DFT results

## otherwise H-covered Si(001)-2×1, strained by −3.0% in its plane, reaction Cl* + H* → HCl(g) (recombinative desorption) at the two atoms of one dimer (Si-Cl and Si-H), 2.22 nm² cell
r2SCAN+rVV10 results
remark: the saddle may be that of another motion
zero-point energy difference between transition state and initial state: -0.05 eV

## a-SiO$_{2}$ with 4.1 OH/nm², etch step (*O)3Si(OH) + HF(g) → (*O)2SiF(OH) + *OH (HF breaking the Si-O back bond), at a site where one Si atom starts bonded to O at 1.59, O at 1.61, O at 1.64, O at 1.65 Å, 1.45 nm² cell
r2SCAN+rVV10 results
remark: one patch of a glass that a learned potential made; one site of one small amorphous model; the surface is metastable, as it has a lower form
difference in zero-point energy between the transition state and the adsorbed state (TS minus adsorbed): -0.08 eV
zero-point energy correction to the transition-state energy, relative to the separated reactants: 0.00 eV
zero-point correction to the adsorption energy before reaction: 0.08 eV
ZPVE correction to ΔE$_{rxn}$ (product relative to separated reactants): 0.10 eV